DFT results

Formula & Symmetry & System & Theory & Remark & Result \\
\hline
Pt1 Ta1 & Cmcm, No. 63 & - & N12 & - & DOS near EF (about ±0.2 eV) 0.906 states/eV per atom; Fermi velocity averaged over the Fermi surface 3.108 10⁵ m/s \\
Cr4 Mo5 & I4/mmm, No. 139 & - & r2SCAN+rVV10 & - & E_form 0.2 eV atom⁻¹ \\
ordered BaSi0.5Ge0.5N2 & I-4, No. 82 & - & LAK & - & absorption edge at α = 10 μm⁻¹ 3.545 eV; R(589 nm) 17.39 %; real part of the complex refractive index at 589 nm 2.430; k at 589 nm 0.000; real part of the complex refractive index at 193 nm 2.517; k at 193 nm 1.375 \\
Ba1 Na1 O6 Ta2 & C2/m, No. 12 & O-site N (site 2 of 2), substituted fraction x = 1/18 & PBEsol & - & DOS near EF (about ±0.4 eV) 0.146 states/eV per atom \\
Ag1 Cd2 In1 Se4 & I-42m, No. 121 & Ag-site Au, substituted fraction x = 1/4 & PET-MAD-S 1.6 (machine-learned potential) & - & energy of substitution 0.7 eV \\
cubic perovskite BaMoO3 & Pm-3m, No. 221 & Ba-site K, substituted fraction x = 1/8 & r²SCAN & doubtful & energy of substitution 1.7 eV \\
Ge1 Ir1 Ti1 & P63/mmc, No. 194 & Ti-site Zr, substituted fraction x = 1/12 & PET-OMat-S (machine-learned potential) & - & energy of substitution -0.2 eV \\
ordered Hf0.5Zr0.5IBrCl & C2, No. 5 & - & r2SCAN+D3(BJ) & - & HfZrI4Cl2–HfZrBr4Cl2 mixing energy (C2 endmembers as reference) 0.883 meV per atom \\
Ag1 Al4 Co2 & R-3m, No. 166 & (11-20) surface plane, t_film = 5.6 Å & PBEsol & - & net spin moment 0.2 Bohr magnetons per atom \\
Mo3 Nb2 W2 & C2/m, No. 12 & - & PET-OMat-S (machine-learned potential) & - & bulk modulus B0 241 GPa \\
P2 Zn1 & Pna21, No. 33 & (100) surface plane, t_film = 4.6 Å & r2SCAN+D3(BJ) & - & valence band maximum below the vacuum level 5.2 eV \\
Cd3 Hg2 S7 Zn2 & Cm, No. 8 & Hg-site Al (site 1 of 2), substituted fraction x = 1/6 & r²SCAN & - & lattice parameter a 6.993 angstrom; b 4.037 angstrom; lattice parameter c 23.58 angstrom; average bond length at the dopant site (4 nearest neighbors) 2.276 angstrom; change in average atomic volume -0.744 % \\